Simulation summary

Within PBEsol, a (110)-oriented surface of RhBi4 in P4/nbm (6.6 Å slab) (remark: doubtful) is found to have a work function of 4.02 eV.

Within LDA, the neutral V(Te) defect (site 3 of 4) in InGa4Te7 in Pmn21 (supercell size: 24 atoms) (remark: doubtful) is found to have a net spin magnetic moment per cell of 0.100 μ_B and a maximum local spin moment of 0.041 μ_B.

The Cu(Pt) defect in Cr3Si-type Mo3Pt (1/8 substitution) was studied in r²SCAN, where its near-Fermi-level density of states (DOS, window half-width ≈ 0.4 eV) equals 0.919 states/eV per atom.

Within r²SCAN, chalcopyrite copper gallium selenide is found to have a computed largest gap near E_F of 0.565 eV and a computed highest occupied to lowest unoccupied eigenvalue gap of 0.565 eV. Experiment gives it a band gap of 1.7 eV (chalcopyrite).

Within vdW-DF2, a (110)-oriented surface of BeTlCl3 in C2/m (6.8 Å slab) is found to have an ionization energy of 7.34 eV.

A (010)-oriented surface of ordered Sn0.4Si0.2Ge0.4 in C2/m (3.8 Å slab) was studied in r²SCAN (remark: doubtful), where its near-Fermi-level density of states (DOS, window half-width ≈ 0.2 eV) equals 0.506 states/eV per atom.

ordered WSe1.5Te0.5 in Pm was studied in LDA, where its near-Fermi-level density of states (DOS, window half-width ≈ 0.2 eV) equals 0.186 states/eV per atom.

Ca2Ag6Zn in P-3m1 was studied in PBEsol+D3 (remark: doubtful: it includes the strain energy of another functional's geometry), where its ΔE_f equals -0.25 eV/atom.